{"compound": "sulvanite-type Cu3TaTe4", "method": "r²SCAN+rVV10", "mean atomic volume [Å³/atom]": 27}
{"compound": "Ba4GeSiS8", "space_group": "Pmc21, No. 26", "method": "DFT (r2SCAN)", "mean atomic volume [Å³/atom]": 27}